DFT results

| compound | symmetry | case | functional | remark | calculated bandgap [eV] | expt. |
|---|---|---|---|---|---|---|
| CaLaAuZn | F-43m | - | r2SCAN meta-GGA | - | 0.00 | - |
| Mg7S5Se2 | R-3m | - | HSE06 hybrid DFT | - | 2.90 | - |
| RuNiSrGe2 | I-4m2 | (100)-plane biaxial strain: +1.6% | vdW-DF-cx | - | 0.00 | - |
| AlBa2GeP | P2_1/m | - | HSE06 hybrid DFT | - | 0.64 | - |
| BaSnO3 | R-3 | - | HSE12s | - | 4.66 | BaSnO3 (cubic perovskite, Pm-3m): band gap = 2.99 eV (single crystal, 298 K, indirect, melt-grown, undoped, optical absorption) |
| Ir2GeB2 | I4/mmm | - | HSE06 hybrid DFT | - | 0.00 | - |
| FeNbAs | P-62m | - | DFT-LDA | not the ground state | 0.00 | - |
| Nb6PbO16 | Amm2 | - | HSE06 hybrid DFT | - | 2.97 | - |